Calculated properties

SrTh(BO3)2 (No. 26) | DFT-HSE06 | electronic contribution to the dielectric constant: 3.24 | wavenumber of the lowest optical phonon at the Γ point: 61 1/cm | ω_max(Γ) with LO–TO splitting: 1443 1/cm